Nb6FeSn2 (space group #189) | r²SCAN | enthalpy of formation -0.1 eV/atom